First-principles data

1. NaBa4Re3O12 (space group Im-3m, cubic): r2SCAN average Bader charge of Na 0.87 e, average Bader charge of Ba 1.60 e, average Bader charge of Re 2.48 e, average Bader charge of O -1.23 e